| Compound | Case | Theory | Remark | Surface-modification-induced change in vacuum level relative to the electrostatic potential at the slab center [eV] |
|---|---|---|---|---|
| GaN(10-10) with one OH on each top Ga and one H on each top N, after 2.0 OH per nm² are replaced by Br | cell area 0.99 nm² | r2SCAN+rVV10 | - | 0.49 |
| diamond(111), with one H on each top C atom, after replacing 18.3 H per nm² by Cl | cell area 0.88 nm² | rev-vdW-DF2//r2SCAN+rVV10 | a rebuilt layer, which a real surface needn't reach; r2SCAN+rVV10 missed its lab check on level shifts | 2.66 |
| initially bare anatase TiO2(001) carrying 7.0 substitutional S per nm² on O sites | cell area 1.28 nm² | HSE06//r2SCAN+rVV10 | the starting surface has a lower form | 1.49 |
| initially clean monoclinic WO3(001) with 0.9 HBr per nm² adsorbed | cell area 1.08 nm² | HSE06//r2SCAN+rVV10 | - | 0.21 |
| H-terminated Ge(100)-(2×1), one H per dimer atom, after substituting Cl for 1.6 H per nm² | cell area 1.28 nm² | RPBE//r2SCAN+rVV10 | r2SCAN+rVV10 missed its lab check on level shifts | 0.57 |
| initially clean, siloxane-terminated α-quartz SiO2(0001) surface after adsorption of 2.8 HCl molecules per nm² | cell area 1.44 nm² | rev-vdW-DF2//r2SCAN+rVV10 | a rebuilt layer, which a real surface needn't reach | -0.24 |
| HCl/α-MoO3(010) adsorption system (0.8 molecules nm⁻², initially clean surface) | cell area 1.29 nm² | rev-vdW-DF2//r2SCAN+rVV10 | the slab may be too thin | 0.01 |
| restructured clean β-Ga2O3(010) after a surface uptake of 10.2 HCl nm⁻² | cell area 1.37 nm² | r2SCAN+rVV10 | a rebuilt layer, which a real surface needn't reach | 0.28 |
| initially unpassivated GaAs(110) with bromine adsorbed to an areal density of 1.5 atoms/nm² | cell area 1.35 nm² | HSE06//r2SCAN+rVV10 | r2SCAN+rVV10 missed its lab check on level shifts | 0.40 |
| initially clean amorphous Al2O3 after adsorption of 5.4 HCl/nm² | cell area 1.11 nm² | rev-vdW-DF2//r2SCAN+rVV10 | a rebuilt layer, which a real surface needn't reach; one patch of a glass that a learned potential made | 0.72 |
| 14.9 S/nm² adsorbed on the initially bare 4H-SiC (11-20) surface | cell area 1.07 nm² | rev-vdW-DF2//r2SCAN+rVV10 | a rebuilt layer, which a real surface needn't reach; r2SCAN+rVV10 missed its lab check on level shifts | 0.27 |
| hydroxylated monoclinic ZrO2(001), with 7.5 bridging OH per nm², after adsorbing 0.9 HCl per nm² | 1.07 nm² cell | HSE06//r2SCAN+rVV10 | - | 0.04 |